First-principles data

| formula | space group | system | functional | result |
|---|---|---|---|---|
| InScN₂ | P4/nmm | - | HSE06 | calculated smallest direct gap 1.702 eV; hole mass (harmonic mean over directions) 0.477 m_e |
| Mg₅SrAs₄ | P3̄m1 | in the SrMg₅P₄ lattice | HSE06 | calculated smallest direct gap 2.343 eV |
| AlGa₂Y₂As₅ | R3m | - | LC-ωPBE | calculated smallest direct gap 5.669 eV |
| Al3P2As | C222 | - | HSE06 | calculated smallest direct gap 2.183 eV |
| Al₂Ga₂Te₃Se₃ | Cm | - | vdW-DF-C09 | calculated smallest direct gap 1.062 eV |
| TlBiSe₃ | R3m | in the BiInSe₃ lattice | HSE06+D3(BJ) | calculated smallest direct gap 1.058 eV |
| HgCd₂Te₃ | P4̄m2 | - | DD-RSH-CAM | calculated smallest direct gap 0.995 eV |
| Cs3RbLi2P2 | Pm | -1.5% uniaxial strain along [100] | HSEsol | calculated smallest direct gap 1.531 eV |
| Al₃PAs₂ | Imm2 | under 2 GPa | MN12-SX | calculated smallest direct gap 2.324 eV |
| B₂CS | I4̄2d | - | HSE06 | calculated smallest direct gap 2.238 eV; hole mass (harmonic mean over directions) 0.328 m_e |
| K2NaP | F-43m | - | HSEsol | calculated smallest direct gap 1.517 eV |
| Al₅C₃N | P6₃mc | (0001)-plane biaxial strain: +2%, cell clamped out of plane | HSE06 | calculated smallest direct gap 2.544 eV |
| Ga₄P₂AsSb | P3m1 | under uniaxial strain of +2% in the [11̄00] direction, other dimensions fixed | CAM-B3LYP | calculated smallest direct gap 2.591 eV; energy relative to the unstrained cell 4.404 meV/atom; uniaxial stress, positive in tension 3.035 GPa |
| In2Al2P3As | R3m | on the lattice of In2Ga2P3As | LDA | calculated smallest direct gap 0.895 eV |
| RbTlIn2Cl4 | P2/m | - | LDA | calculated smallest direct gap 2.033 eV |
| RbBrF₂ | R3̄m | (0001)-plane biaxial strain: -2.25%, cell clamped out of plane | LDA (VWN) | calculated smallest direct gap 2.823 eV |